Calculated properties

## Sr2CaF6 in P3112
DFT-r2SCAN results
ρ_calc: 3.99 g cm⁻³
E_hull (compound itself excluded from the hull): 12 meV/atom
atomisation energy per atom: 5.45 eV per atom

## rock-salt NV in Fm-3m
DFT-r2SCAN results
ρ_calc: 6.05 g cm⁻³
E_hull (compound itself excluded from the hull): 132 meV/atom
atomisation energy per atom: 5.95 eV per atom
DOS(EF): 0.80 per eV per atom
experiment: density = 6.13 g/cm³ (rock-salt (B1), theoretical density from lattice constant), cohesive energy = 6.25 eV per atom (rock-salt)

## C6Cl2F4 in C2/m
r2SCAN+rVV10 results
ρ_calc: 2.21 g cm⁻³
E_hull (compound itself excluded from the hull): 240 meV/atom
atomisation energy per atom: 5.04 eV per atom

## Ba2ClSb in Pnma
DFT-r2SCAN results
ρ_calc: 4.42 g cm⁻³
atomisation energy per atom: 3.89 eV per atom

## MgAu in Fd-3m
DFT-PBE results
ρ_calc: 10.10 g cm⁻³
E_hull (compound itself excluded from the hull): 182 meV/atom
atomisation energy per atom: 2.70 eV per atom
DOS(EF): 0.28 per eV per atom

## CaLuScO4 (calcium lutetium scandium oxide) in Cmc21
DFT-PBEsol results
ρ_calc: 6.21 g cm⁻³

## ScCo4B4 (scandium cobalt boride) in P42/nmc
DFT-PBE results
ρ_calc: 6.44 g cm⁻³
E_hull (compound itself excluded from the hull): 5 meV/atom
atomisation energy per atom: 5.98 eV per atom
DOS(EF): 0.64 per eV per atom

## Ba4GaTe5 (barium gallium telluride) in C2/m
DFT-r2SCAN results
ρ_calc: 4.89 g cm⁻³
E_hull (compound itself excluded from the hull): 45 meV/atom
atomisation energy per atom: 3.97 eV per atom

## Cl2H6N2Ni in Imm2
r2SCAN+rVV10 results
ρ_calc: 2.08 g cm⁻³
atomisation energy per atom: 3.46 eV per atom

## KLi2Bi intermetallic in Pmmn
r2SCAN+rVV10 results
ρ_calc: 3.82 g cm⁻³
E_hull (compound itself excluded from the hull): -16 meV/atom
atomisation energy per atom: 2.28 eV per atom

## B2MgO6Sn in R-3
DFT-r2SCAN results
ρ_calc: 4.52 g cm⁻³
E_hull (compound itself excluded from the hull): -30 meV/atom
atomisation energy per atom: 5.96 eV per atom

## Rb3FeO4 (rubidium iron oxide) in Imm2
r2SCAN+U results
ρ_calc: 3.83 g cm⁻³

## O3-NaS2V in R-3m
DFT-r2SCAN results
ρ_calc: 3.19 g cm⁻³
E_hull (compound itself excluded from the hull): -46 meV/atom
atomisation energy per atom: 4.24 eV per atom

## Bi2Ge2PoTe4 in R3m
r2SCAN+D4 results
ρ_calc: 7.39 g cm⁻³

## VCo2Zn intermetallic in Fm-3m
DFT-PBE results
ρ_calc: 8.26 g cm⁻³
E_hull (compound itself excluded from the hull): -8 meV/atom
atomisation energy per atom: 4.29 eV per atom
DOS(EF): 0.53 per eV per atom

## CsYO2 in R-3m
DFT-PBE results
ρ_calc: 5.60 g cm⁻³
E_hull (compound itself excluded from the hull): -6 meV/atom
atomisation energy per atom: 5.40 eV per atom

## Rb2Pt intermetallic in Fm-3m
DFT-r2SCAN results
ρ_calc: 5.01 g cm⁻³
atomisation energy per atom: 2.41 eV per atom

## PtTaTe5 (platinum tantalum telluride) in Cmcm
r2SCAN+rVV10 results
ρ_calc: 8.52 g cm⁻³
E_hull (compound itself excluded from the hull): -9 meV/atom
atomisation energy per atom: 4.24 eV per atom
DOS(EF): 0.20 per eV per atom

## SrCu5Sb3 (strontium copper antimonide) in Cmcm
DFT-r2SCAN results
ρ_calc: 7.20 g cm⁻³
E_hull (compound itself excluded from the hull): 63 meV/atom
atomisation energy per atom: 3.43 eV per atom
DOS(EF): 0.33 per eV per atom

## Pb4Hg3Br10 (lead mercury bromide) in I422
r2SCAN+rVV10 results
ρ_calc: 6.86 g cm⁻³
E_hull (compound itself excluded from the hull): 71 meV/atom
atomisation energy per atom: 2.52 eV per atom

## K2AgRhF6 (potassium silver rhodium fluoride) in Cc
DFT-r2SCAN results
ρ_calc: 4.24 g cm⁻³
E_hull (compound itself excluded from the hull): 17 meV/atom
atomisation energy per atom: 3.75 eV per atom

## Zr5Al3O (zirconium aluminum oxide) in P63/mcm
DFT-r2SCAN results
ρ_calc: 5.58 g cm⁻³
E_hull (compound itself excluded from the hull): 31 meV/atom
atomisation energy per atom: 5.69 eV per atom
DOS(EF): 0.53 per eV per atom

## Sr3Fe9O16 in Cm
DFT-r2SCAN results
ρ_calc: 4.70 g cm⁻³
atomisation energy per atom: 5.18 eV per atom

## KMnH3 (potassium manganese hydride) in Cmcm
DFT-r2SCAN results
ρ_calc: 1.90 g cm⁻³
E_hull (compound itself excluded from the hull): 45 meV/atom
atomisation energy per atom: 2.37 eV per atom

## FeO (iron oxide) in C2/c
r2SCAN+U results
ρ_calc: 5.79 g cm⁻³
experiment: FeO (wüstite, Fm-3m): density = 5.9 g/cm³

## ScNiSn intermetallic in P63mc
DFT-r2SCAN results
ρ_calc: 6.76 g cm⁻³
E_hull (compound itself excluded from the hull): 16 meV/atom
atomisation energy per atom: 4.61 eV per atom
DOS(EF): 0.86 per eV per atom

## MgVO3 (magnesium vanadium oxide) in R-3
r2SCAN+rVV10 results
ρ_calc: 4.13 g cm⁻³
E_hull (compound itself excluded from the hull): 13 meV/atom
atomisation energy per atom: 5.90 eV per atom

## Li2PdSb2 (lithium palladium antimonide) in P21/c
r2SCAN+rVV10 results
ρ_calc: 5.66 g cm⁻³
E_hull (compound itself excluded from the hull): 46 meV/atom
atomisation energy per atom: 3.19 eV per atom

## CsScBr3 (cesium scandium bromide) in P63/mmc
r2SCAN+rVV10 results
ρ_calc: 4.31 g cm⁻³
E_hull (compound itself excluded from the hull): -5 meV/atom
atomisation energy per atom: 3.83 eV per atom
DOS(EF): 0.11 per eV per atom

## CsCaYF6 (cesium calcium yttrium fluoride) in F-43m
DFT-r2SCAN results
ρ_calc: 3.54 g cm⁻³
atomisation energy per atom: 5.37 eV per atom

## Cs2CuHg2O4 (cesium copper mercury oxide) in P2/m
r2SCAN+rVV10 results
ρ_calc: 6.93 g cm⁻³
atomisation energy per atom: 2.99 eV per atom

## CGeTi2 MAX phase
DFT-r2SCAN results
ρ_calc: 5.63 g cm⁻³
E_hull (compound itself excluded from the hull): -3 meV/atom
atomisation energy per atom: 6.10 eV per atom
DOS(EF): 0.39 per eV per atom
experiment: density = 5.68 g/cm³ (theoretical density from lattice parameters)